{"compound": "Zr3CoIr2Ga2Al", "space_group": "Amm2", "method": "DFT (r2SCAN)", "quadrupole coupling size (Ga) [MHz]": 14.7, "highest NQR line (Ga) [MHz]": 7.47, "field gradient Vzz (Al) [×10²¹ V/m²]": 1.08, "field gradient's asymmetry (Al)": 0.35, "quadrupole coupling size (Al) [MHz]": 3.83, "highest NQR line (Al) [MHz]": 1.12}
{"compound": "V2O3(SO4)2", "space_group": "P21/c", "method": "r2SCAN+SOC", "r2SCAN gap with the coupling [eV]": 2.51}
{"compound": "RuCuP", "space_group": "Pmn21", "method": "DFT (r2SCAN)", "computed band gap [eV]": 0.00}
{"compound": "Hf3MnIr2", "space_group": "Cmmm", "method": "DFT (r2SCAN)", "volume [Å³/atom]": 16.8}
{"compound": "FeSn2O2Cl2", "space_group": "C2/m", "method": "r2SCAN+U+rVV10", "gap slope with pressure [meV/GPa]": -98.0, "computed gap slope with log volume [eV]": 2.78, "computed least direct gap slope with log volume [eV]": 0.28, "log moment slope with log volume": 0.02, "hydrostatic bulk modulus [GPa]": 28.4}
{"compound": "W2As3", "space_group": "P21/m", "method": "DFT (r2SCAN)", "nearest neighbours (W–As) [Å]": 2.51}
{"compound": "HfTa(AsO4)3", "space_group": "R3c", "method": "DFT (r2SCAN)", "gap slope with pressure [meV/GPa]": 27.1, "computed gap slope with log volume [eV]": -2.48, "computed least direct gap slope with log volume [eV]": -2.11, "hydrostatic bulk modulus [GPa]": 91.5}
{"compound": "BaMg2As2", "space_group": "I4/mmm", "method": "r2SCAN+rVV10", "mean Bader charge (Ba) [e]": 1.41, "mean Bader charge (Mg) [e]": 1.58, "mean Bader charge (As) [e]": -2.28}
{"compound": "Ni3(P2O7)2", "space_group": "P21/c", "method": "r2SCAN+U", "electrons per atom (filled shells, Ni 3d)": 8.1, "band centre from the Fermi level (filled shells, Ni 3d) [eV]": -3.23, "electrons per atom (filled shells, P 3p)": 1.1, "band centre from the Fermi level (filled shells, P 3p) [eV]": -5.85, "electrons per atom (filled shells, O 2p)": 5.0, "band centre from the Fermi level (filled shells, O 2p) [eV]": -3.54}
{"compound": "Y12Co6In", "space_group": "Im-3", "method": "DFT (r2SCAN)", "mean Bader charge (Y) [e]": 1.25, "mean Bader charge (Co) [e]": -1.85, "mean Bader charge (In) [e]": -2.52}
{"compound": "C8H10Br3Cu2NO2", "space_group": "P-1", "method": "r2SCAN+rVV10", "distance to the next valence band [eV]": 0.34}
{"compound": "Sr3Al2MoO9", "space_group": "P-3m1", "method": "r2SCAN shifted to the HSE06 gap", "refractive index at 589 nm (across c)": 2.25, "refractive index at 589 nm (along c)": 2.28}